Calculated properties

intermetallic Sr3PdGa3 in P-1, neutral Sr vacancy (V_Sr) (next to 5 Ga and 3 Pd), relative to the pure elements, supercell of 28 atoms by PET-MAD-S 1.6 (machine-learned potential) -> formation energy 2.16 eV
V2AlC MAX phase in P63/mmc, Cu substituting for V, 1 in 16 by PBEsol -> substitution energy 2.64 eV
VPt4S3Se7 in Cm by r2SCAN (remark: doubtful: it includes the strain energy of another functional's geometry) -> formation energy -0.50 eV/atom
MnBiS2Br in C2/m, (100) surface, 12.5 Å film by HSE06 (remark: not the ground state) -> electron affinity 3.75 eV
InBi in P4/nmm by PBEsol -> density of states within about 0.2 eV of the Fermi level 0.291 states/eV per atom, mean Fermi velocity 6.613 10⁵ m/s
TaWS2Se2, neutral Se vacancy (V_Se) (next to 1 Ta and 2 W) in a sheet, periodic cell with 36 atoms by PBEsol (remark: doubtful: the cell isn't fully relaxed) -> work function 5.55 eV
marcasite-type RuN2 by PBEsol+DMFT -> largest lasting moment of a d shell in the paramagnet 0.134 μB, largest instantaneous moment of a d shell 1.467 μB, mass enhancement of the quasiparticles 1.185
magnesium lanthanum manganese oxide (MgLa2MnO6) in R-3, Li atom occupying a Mg lattice site (Li_Mg), 1 out of 4 by HSE06 -> computed widest gap near the Fermi level 3.561 eV, computed gap between filled and empty levels 0.000 eV, net spin moment of the cell 11 μB, largest spin moment on one atom 2.922 μB
ordered BaSe0.5Te0.5 in Pmmn by HSE06 -> lattice constant a 4.815 Å, lattice constant b 6.868 Å, lattice constant c 9.694 Å, density 4.986 g/cm³, mean distance to the nearest neighbour 3.352 Å, shortest distance between two atoms 3.310 Å
intermetallic PdCu3Au in Cm by r2SCAN -> mean distance from Cu to its 12 nearest neighbours 2.670 Å, mean distance from Au to its 12 nearest neighbours 2.686 Å
strontium calcium lead telluride (SrCa2PbTe4) in P2/m, Bi atom occupying a Te lattice site (Bi_Te) (next to 3 Ca, 1 Pb and 2 Sr), 1 out of 16 by r2SCAN -> computed widest gap near the Fermi level 1.520 eV, computed gap between filled and empty levels 0.112 eV
Sc5SiSeS3 in Cm by HSE06 -> formation energy -1.78 eV/atom
TiCo2Al3 in P4/mmm, Ge substituting for Al (8-fold site), 1 in 12 by r2SCAN -> lattice constant a 2.798 Å, lattice constant c 9.841 Å, mean distance from the doped site to its 8 nearest neighbours 2.425 Å, change in volume per atom 0.216 %
Zr8Cu in I4/mmm, (100) surface, 4.7 Å film by PBEsol -> work function 3.48 eV
stannite-type CuMn2InSe4, neutral Mn self-interstitial (Mn_i), periodic cell with 32 atoms by PBEsol -> net spin moment of the cell 5 μB, largest spin moment on one atom 4.039 μB
CaNi5Al7 in Imm2 by LDA -> density of states within about 0.4 eV of the Fermi level 0.487 states/eV per atom